First-principles data

Within r²SCAN+rVV10, a full inhibitor layer of pivalic acid (bound by tBuCOOH → C5H9O2* + ½ H2) on pristine Ru(0001) (3.8 molecules per nm² in a 1.57 nm² surface cell) is found to have a mean O-Ru bond length to the surface of 2.10 Å, a mean Bader charge of the largest adsorbed fragment of a molecule of -0.61 e and an inhibitor-induced change in the dipole moment of the cell, relative to the uninhibited surface, positive if its positive end points away from the surface of 1.16 e Å.